DFT results

* Ti4ZnAl3 [P4/mmm]: DFT-r2SCAN resistivity times mean free path along worst axis 36.1 ×10⁻¹⁶ Ω m²
* MgRh2Ga2 [P4/mbm]: DFT-r2SCAN resistivity times mean free path along worst axis 15.1 ×10⁻¹⁶ Ω m²
* Y3Pt2Ge4 [C2/m]: DFT-r2SCAN resistivity times mean free path along worst axis 33.5 ×10⁻¹⁶ Ω m²
* Sc2Ni3B6 [Cmmm]: DFT-r2SCAN resistivity times mean free path along worst axis 20.9 ×10⁻¹⁶ Ω m²
* Ca6PdIn5 [Immm]: DFT-r2SCAN resistivity times mean free path along worst axis 15.7 ×10⁻¹⁶ Ω m²
* Cu5Al [Cmmm]: DFT-r2SCAN resistivity times mean free path along worst axis 8.71 ×10⁻¹⁶ Ω m²
* MgHfIn2 [P4/mmm]: DFT-r2SCAN resistivity times mean free path along worst axis 17.3 ×10⁻¹⁶ Ω m²
* Zr2Ni3Si [P6_3/mmc]: DFT-r2SCAN resistivity times mean free path along worst axis 24.0 ×10⁻¹⁶ Ω m²
* Sr4Cu2Zn3 [C2/m]: DFT-r2SCAN resistivity times mean free path along worst axis 31.0 ×10⁻¹⁶ Ω m²
* Ca2ZrPt3Si4 [P-4m2]: DFT-r2SCAN resistivity times mean free path along worst axis 66.3 ×10⁻¹⁶ Ω m²
* Cr3SnN [P-4m2]: DFT-r2SCAN resistivity times mean free path along worst axis 43.4 ×10⁻¹⁶ Ω m²
* YMg3Rh4 [P4/mmm]: DFT-r2SCAN resistivity times mean free path along worst axis 10.4 ×10⁻¹⁶ Ω m²
* TaMoSb [P4/nmm]: r2SCAN+rVV10 resistivity times mean free path along worst axis 31.6 ×10⁻¹⁶ Ω m²
* Zr4ZnAlN2 [P-6m2]: DFT-r2SCAN resistivity times mean free path along worst axis 30.5 ×10⁻¹⁶ Ω m²
* Hf2TiFe [Imm2]: DFT-r2SCAN resistivity times mean free path along worst axis 37.5 ×10⁻¹⁶ Ω m²
* WMnFe [Imma]: DFT-r2SCAN resistivity times mean free path along worst axis 26.0 ×10⁻¹⁶ Ω m²
* Y6GaBi2 [P-62m]: r2SCAN+rVV10 resistivity times mean free path along worst axis 71.1 ×10⁻¹⁶ Ω m², spin polarisation of current 8 %
* BaMg4 [I4/mmm]: DFT-r2SCAN resistivity times mean free path along worst axis 21.0 ×10⁻¹⁶ Ω m²
* Y6Sc2Mg [P4_2/mnm]: DFT-r2SCAN resistivity times mean free path along worst axis 70.6 ×10⁻¹⁶ Ω m², spin polarisation of current 2 %
* NiPtIrO6 [P-31c]: r2SCAN+U resistivity times mean free path along worst axis 171 ×10⁻¹⁶ Ω m², spin polarisation of current -100 %
* Na2Mn2USe6 [C2/m]: r2SCAN+rVV10 resistivity times mean free path along worst axis 781 ×10⁻¹⁶ Ω m², spin polarisation of current 100 %
* Pd3InSb8 [R-3]: r2SCAN+rVV10 resistivity times mean free path along worst axis 19.3 ×10⁻¹⁶ Ω m²
* DyTiSi [P4/nmm]: DFT-r2SCAN resistivity times mean free path along worst axis 432 ×10⁻¹⁶ Ω m², spin polarisation of current 10 %
* La3Mg2Ag4 [C2/m]: DFT-r2SCAN resistivity times mean free path along worst axis 30.6 ×10⁻¹⁶ Ω m²